Simulation summary

Task: estimate the BLYP result for BaIn6Mg2Sr (C222, no. 21).
Answer: volume 31.7 Å³/atom

Q: What does PET-OMAD-S (machine-learned potential) give for an In substitutional on Zn (InZn) in GaMgZn (P-6m2, no. 187) (sublattice concentration 1/12) (remark: doubtful: the cell's symmetry or starting geometry may have kept it from a lower structure)?
A: The substitution energy is 0.38 eV.

Q: What does GGA-PBEsol give for AlRu2Ta3 (P4/mmm, no. 123)?
A: The bulk modulus is 202 GPa.

Task: estimate the DFT-LDA result for a Si substitutional on C (SiC) (site 2 of 2) in CNbTi (R3m, no. 160) (sublattice concentration 1/8) (remark: doubtful: it includes the strain energy of another functional's geometry).
Answer: substitution energy 2.83 eV

Task: estimate the HSE result for the (001) surface plane of Cd2CuO8P2 (P-1, no. 2) (13.0 Å thick layer).
Answer: largest spin moment on one atom 0.769 μB

Task: estimate the r²SCAN result for V substituting for Nb (site 2 of 2) in Ta2Nb3CN4 (P-6m2) (1 in 12).
Answer: density of states within about 0.4 eV of the Fermi level 0.309 states/eV per atom

Q: What does HSE give for the (010) surface plane of FeLa2RuSi4 (Amm2, no. 38) (10.5 Å thick layer)?
A: The density of states within about 0.2 eV of the Fermi level is 0.302 states/eV per atom, the spin polarisation near the Fermi level is 7.75 % and the largest spin moment on one atom is 2.552 μB.

Q: What does MACE-MPA-0 (machine-learned potential) give for AgBaS2ScSe (Cmcm, no. 63)?
A: The formation energy is -1.46 eV/atom.

Task: estimate the r²SCAN+rVV10 result for CrSeBr (chromium selenide bromide) (Pmmn, no. 59).
Answer: hole mass (harmonic mean over directions) 0.170 m_e, shear modulus (Hill average) 24.25 GPa, Young's modulus (Hill average) 57.86 GPa, largest spin moment on one atom 3.026 μB, orbital moment of the most magnetic element 0.002 μB and Poisson's ratio (Hill average) 0.193

Task: estimate the r²SCAN+D3(BJ) result for a sheet of AsP (C2/m) (1 layer).
Answer: electron affinity 3.95 eV

Q: What does r²SCAN give for a neutral Ge interstitial (Ge_i) in Al2GeMgN4 (Pm, no. 6) (pure-element reservoirs, 32-atom supercell)?
A: The formation energy is 8.58 eV.

Q: What does GGA-PBEsol give for TiAu9 (C2/m)?
A: The volume is 16.8 Å³/atom.

Q: What does GGA-PBEsol give for the (010) surface plane of Ge2Sc7Te2 (Imm2, no. 44) (13.7 Å thick layer)?
A: The work function is 3.81 eV.

Task: estimate the HISS result for MoS2Se2Ti (Pm, no. 6).
Answer: density of states within about 0.4 eV of the Fermi level 0.056 states/eV per atom

Q: What does HSE06+D3(BJ) give for a neutral vanadium antisite on the W site (next to 4 S and 2 Se) in S7SeVW3 (Pm, no. 6) (supercell of 24 atoms)?
A: The density of states within about 0.4 eV of the Fermi level is 0.267 states/eV per atom.

Q: What does MACE-MPA-0 (machine-learned potential) give for the (100) surface plane of NbO4Sr2 (I4/mmm, no. 139) (8.0 Å thick layer)?
A: The surface energy is 0.62 J/m2.

Q: What does r²SCAN+rVV10 give for a two-dimensional (2D) nanosheet of BrPoRh (C2/m, no. 12) (1L nanosheet) (remark: doubtful: it includes the strain energy of another functional's geometry)?
A: The formation energy is -0.44 eV/atom.

Q: What does PET-OMAD-S+D3(BJ) (machine-learned potential) give for a neutral Sn-on-Se antisite in SnSSe (C2) (36-atom cell, from the pure elements) (remark: doubtful: it relaxed to a cell whose proportions differ from the given one's by over 8%)?
A: The formation energy is 0.54 eV.

Task: estimate the r²SCAN result for the (10-10) surface plane of FePt6V2 (P-62m, no. 189) (12.7 Å thick layer) (remark: not the ground state).
Answer: density of states within about 0.2 eV of the Fermi level 0.779 states/eV per atom, spin polarisation near the Fermi level 12.87 % and largest spin moment on one atom 3.414 μB

Q: What does r²SCAN give for a (110) slab of NbPdZn2 (thickness ≈ 8 Å, indices referred to the ordered cell, W substituted for the outermost Nb)?
A: The density of states within about 0.2 eV of the Fermi level is 0.477 states/eV per atom.

Task: estimate the HSE result for Hf11O3W (P1, no. 1) (near configuration) (remark: doubtful: it includes the strain energy of another functional's geometry).
Answer: interaction energy of the pair (negative for attraction) -0.639 eV

Task: estimate the GGA-PBEsol result for Cu10Sn5Te13I2 (P1) (close pair) (remark: doubtful: the average over energy may be far from the value at the Fermi level itself, and can even change the other way).
Answer: density of states within about 0.4 eV of the Fermi level 0.364 states/eV per atom

Task: estimate the r²SCAN result for the (001) surface of Nb3Ru (Cmcm) (6.8 Å film).
Answer: work function 4.45 eV

Task: estimate the HSEsol result for the (100) surface of GaAl4N5 (I-4) (13.9 Å film).
Answer: electron affinity 4.56 eV